Simulation summary

Within DFT (PBEsol), MgGeAs2 in I-42d, No. 122 is found to have a lattice constant a of 5.971 Å, a lattice constant c of 11.04 Å, a density of 4.164 g/cm³ and a mean distance to the nearest neighbour of 2.481 Å.

Within r2SCAN+D3(BJ), InSBr in P3m1, No. 156 is found to have a lattice constant a of 3.838 Å, a lattice constant c of 6.159 Å, a density of 4.793 g/cm³ and a mean distance to the nearest neighbour of 2.638 Å.

CaSc2In3 in P4/mmm, No. 123 was studied in DFT (r2SCAN), where its lattice constant a equals 3.642 Å, its lattice constant c equals 10.94 Å, its density equals 5.431 g/cm³ and its mean distance to the nearest neighbour equals 3.118 Å.

Within DFT (r2SCAN), LaPt2Ag2 in Fmmm, No. 69 is found to have a lattice constant a of 5.691 Å, a lattice constant b of 5.692 Å, a lattice constant c of 12.88 Å, a density of 11.85 g/cm³, a mean distance to the nearest neighbour of 2.779 Å and a mean distance from Ag to its 8 nearest neighbours of 2.814 Å.

MgCdSSe in R3m, No. 160 was studied in DFT (r2SCAN), where its lattice constant a equals 4.167 Å, its lattice constant c equals 20.52 Å, its density equals 4.000 g/cm³ and its mean distance to the nearest neighbour equals 2.531 Å.

Within DFT (r2SCAN), BaLaAu2Sn2 in P-3m1, No. 164 ([0001] axis strained uniaxially by +1.5%) is found to have a lattice constant a of 4.806 Å, a lattice constant c of 8.738 Å, a density of 8.623 g/cm³, a mean distance to the nearest neighbour of 3.020 Å, a shortest distance from Ba to its first shell of neighbours of 3.686 Å and a longest distance from Ba to its first shell of neighbours of 4.369 Å.

Within DFT (r2SCAN), PtNi3O6 in R3, No. 146 (+1% isotropic strain within the (0001) plane) is found to have a lattice constant a of 5.041 Å, a lattice constant c of 13.34 Å, a density of 7.925 g/cm³, a mean distance to the nearest neighbour of 1.935 Å, a shortest distance from O to its first shell of neighbours of 1.914 Å and a longest distance from O to its first shell of neighbours of 2.162 Å.

Hf2SnS2Se4 in P3m1 was studied in r2SCAN+D3(BJ), where its lattice constant a equals 3.729 Å, its lattice constant c equals 18.35 Å, its density equals 6.430 g/cm³, its mean distance to the nearest neighbour equals 2.626 Å, its shortest distance from Sn to its first shell of neighbours equals 2.594 Å and its longest distance from Sn to its first shell of neighbours equals 2.681 Å.

SnTi2Se6 in C2/m was studied in r2SCAN+rVV10, where its lattice constant a equals 12.62 Å, its lattice constant b equals 3.656 Å, its lattice constant c equals 10.54 Å, its density equals 5.245 g/cm³, its mean distance to the nearest neighbour equals 2.554 Å and its β of the conventional cell equals 116.3 °.

Ba6S5Te in C2/m was studied in hybrid DFT (HSE06), where its lattice constant a equals 7.991 Å, its lattice constant b equals 13.83 Å, its lattice constant c equals 7.979 Å, its density equals 4.443 g/cm³, its mean distance to the nearest neighbour equals 3.175 Å and its β of the conventional cell equals 109.5 °.

Within DFT (r2SCAN), HfNb3CN3 in Amm2, No. 38 is found to have a lattice constant a of 3.157 Å, a lattice constant b of 6.308 Å, a lattice constant c of 8.980 Å, a density of 9.495 g/cm³ and a mean distance to the nearest neighbour of 2.190 Å.

Ba3Sb2O8 in R-3m, No. 166 (-2.4% isotropic strain within the (0001) plane) was studied in hybrid DFT (HSE06), where its lattice constant a equals 5.960 Å, its lattice constant c equals 21.63 Å, its density equals 5.864 g/cm³, its mean distance to the nearest neighbour equals 2.041 Å, its shortest distance from Sb to its first shell of neighbours equals 1.863 Å and its longest distance from Sb to its first shell of neighbours equals 1.867 Å.

CoNi3 in R-3m, No. 166 was studied in DFT (r2SCAN), where its lattice constant a equals 2.453 Å, its lattice constant c equals 24.27 Å, its density equals 9.254 g/cm³, its mean distance to the nearest neighbour equals 2.453 Å, its shortest distance from Co to its first shell of neighbours equals 2.453 Å and its longest distance from Co to its first shell of neighbours equals 2.465 Å.

CsAcSe2 in P6_3/mmc, No. 194 (+0.8% isotropic strain within the (11-20) plane) was studied in DFT (r2SCAN), where its lattice constant a equals 4.643 Å, its lattice constant c equals 16.98 Å, its density equals 5.464 g/cm³, its mean distance to the nearest neighbour equals 3.286 Å, its shortest distance from Cs to its first shell of neighbours equals 3.709 Å and its longest distance from Cs to its first shell of neighbours equals 3.718 Å.

Within DFT (r2SCAN), MgAl2SnO6 in R3, No. 146 (+1.5% isotropic strain within the (0001) plane) is found to have a lattice constant a of 5.086 Å, a lattice constant c of 13.28 Å, a density of 4.905 g/cm³, a mean distance to the nearest neighbour of 1.918 Å, a shortest distance from Mg to its first shell of neighbours of 2.059 Å and a longest distance from Mg to its first shell of neighbours of 2.162 Å.

Within DFT (r2SCAN), Ca3GaN in Pm-3m, No. 221 is found to have a lattice constant a of 4.851 Å, a density of 2.967 g/cm³ and a mean distance to the nearest neighbour of 2.626 Å.

TaWSe3Te in P3m1, No. 156 was studied in r2SCAN+rVV10, where its lattice constant a equals 3.430 Å, its lattice constant c equals 13.35 Å, its density equals 8.906 g/cm³, its mean distance to the nearest neighbour equals 2.596 Å, its shortest distance from Se to its first shell of neighbours equals 2.559 Å and its longest distance from Se to its first shell of neighbours equals 2.565 Å.

Rb2AgRhH6 in P-3m1, No. 164 (-1.5% isotropic strain within the (0001) plane) was studied in DFT (r2SCAN), where its lattice constant a equals 5.878 Å, its lattice constant c equals 5.307 Å, its density equals 4.055 g/cm³, its mean distance to the nearest neighbour equals 1.984 Å, its shortest distance from H to its first shell of neighbours equals 1.672 Å and its longest distance from H to its first shell of neighbours equals 1.672 Å.

Within hybrid DFT (HSE06), Mg4Te3S in Cm is found to have a lattice constant a of 16.30 Å, a lattice constant b of 4.440 Å, a lattice constant c of 7.670 Å, a density of 3.472 g/cm³, a mean distance to the nearest neighbour of 2.629 Å and a β of the conventional cell of 118.1 °.

Within DFT (r2SCAN), MgZn2O3 in I-4m2, No. 119 is found to have a lattice constant a of 3.236 Å, a lattice constant c of 13.56 Å, a density of 4.748 g/cm³, a mean distance to the nearest neighbour of 1.970 Å, a shortest distance from O to its first shell of neighbours of 1.962 Å and a longest distance from O to its first shell of neighbours of 1.982 Å.

Rb2VF4 in I4/mmm, No. 139 (-1% isotropic strain within the (001) plane) was studied in hybrid DFT (HSE06), where its lattice constant a equals 4.147 Å, its lattice constant c equals 14.03 Å, its density equals 4.100 g/cm³, its mean distance to the nearest neighbour equals 2.302 Å, its shortest distance from V to its first shell of neighbours equals 2.073 Å and its longest distance from V to its first shell of neighbours equals 2.098 Å.

Mg3BeN2O in P4/mmm was studied in hybrid DFT (HSE06), where its lattice constant a equals 3.073 Å, its lattice constant c equals 7.554 Å, its density equals 2.933 g/cm³ and its mean distance to the nearest neighbour equals 1.825 Å.

Within DFT (r2SCAN), KHfTe2 in R3m, No. 160 is found to have a lattice constant a of 4.135 Å, a lattice constant c of 25.26 Å, a density of 6.298 g/cm³, a mean distance to the nearest neighbour of 3.054 Å and a mean distance from Hf to its 6 nearest neighbours of 2.926 Å.

Pb2CdSnTe4 in R3m, No. 160 ([0001] axis strained uniaxially by +1%) was studied in DFT (r2SCAN), where its lattice constant a equals 4.504 Å, its lattice constant c equals 44.49 Å, its density equals 7.369 g/cm³ and its mean transverse strain equals -0.320 %.

SrPd2Pt2Ag in Imm2, No. 44 was studied in DFT (PBEsol), where its lattice constant a equals 5.322 Å, its lattice constant b equals 5.355 Å, its lattice constant c equals 7.561 Å, its density equals 12.31 g/cm³ and its mean distance to the nearest neighbour equals 2.815 Å.

LiSrP in P-6m2, No. 187 (-1.2% isotropic strain within the (11-20) plane) was studied in hybrid DFT (HSE06), where its lattice constant a equals 4.238 Å, its lattice constant c equals 4.189 Å, its density equals 3.173 g/cm³, its mean distance to the nearest neighbour equals 2.696 Å, its shortest distance from Sr to its first shell of neighbours equals 3.205 Å and its longest distance from Sr to its first shell of neighbours equals 3.240 Å.

Within DFT (r2SCAN), MgGa5O8 in F-43m, No. 216 is found to have a lattice constant a of 8.416 Å, a density of 5.582 g/cm³, a mean distance to the nearest neighbour of 1.990 Å and a mean distance from Ga to its 4 nearest neighbours of 2.000 Å.

Within DFT (r2SCAN), Ti6O in Cmmm, No. 65 is found to have a lattice constant a of 4.455 Å, a lattice constant b of 8.170 Å, a lattice constant c of 5.745 Å, a density of 4.815 g/cm³ and a mean distance to the nearest neighbour of 2.185 Å.

Ga2PSb in Pmn2_1, No. 31 was studied in DFT (r2SCAN), where its lattice constant a equals 4.080 Å, its lattice constant b equals 7.085 Å, its lattice constant c equals 6.701 Å, its density equals 5.009 g/cm³ and its mean distance to the nearest neighbour equals 2.430 Å.

Ba2ScBiO6 in R-3 was studied in DFT (PBEsol), where its lattice constant a equals 5.904 Å, its lattice constant c equals 14.43 Å, its density equals 7.144 g/cm³, its mean distance to the nearest neighbour equals 2.230 Å, its shortest distance from Bi to its first shell of neighbours equals 2.098 Å and its longest distance from Bi to its first shell of neighbours equals 2.098 Å.

Ag2P in Fm-3m, No. 225 was studied in DFT (r2SCAN), where its lattice constant a equals 6.056 Å, its density equals 7.377 g/cm³, its mean distance to the nearest neighbour equals 2.622 Å and its mean distance from Ag to its 4 nearest neighbours equals 2.622 Å.

Within DFT (r2SCAN), AgIrS2 in R-3m, No. 166 is found to have a lattice constant a of 3.577 Å, a lattice constant c of 21.29 Å, a density of 7.690 g/cm³ and a mean distance to the nearest neighbour of 2.375 Å.